Simulation summary

tetragonal ordered W₀.₅Mo₂.₅Nb (space group #139) | HSE06 | density of states within about 0.2 eV of the Fermi level 0.373 states/eV per atom
rhombohedral AsCa₂PS₆ (space group #146), biaxial ε∥ = +1%, (0001) plane | LDA | theoretical band gap 2.1 eV
4H-CSi (space group #186) | LDA | theoretical smallest direct gap 3.306 eV [experiment: CSi (3C, F-43m): smallest direct gap 5.8 eV (X5v-X1c critical point transition, assigned with band calculation, reflectivity)]
orthorhombic CuS₃SnY (space group #40) | r2SCAN | electron effective mass 0.88 m_e
tetragonal Te₄Zr (space group #124) | HSE06 | density of states within about 0.2 eV of the Fermi level 0.126 states/eV per atom
orthorhombic CoLa₂MnSi₆ (space group #38), -2.25% (001) biaxial strain, out-of-plane dimension fixed | r2SCAN+SOC | density of states within about 0.2 eV of the Fermi level 0.399 states/eV per atom | energy relative to the unstrained cell 14.98 meV/atom | mean in-plane stress, positive in tension -6.533 GPa
Ti2RuZn (space group P4/mmm), +1% uniaxial strain along [001] | r2SCAN | density of states within about 0.2 eV of the Fermi level 0.401 states/eV per atom | mean Fermi velocity 3.264 10⁵ m/s | energy relative to the unstrained cell 0.644 meV/atom | uniaxial stress, positive in tension 1.290 GPa
BaPtAu4 (space group Cmmm) | PBEsol (remark: without LO-TO splitting) | highest zone-center phonon 182 cm-1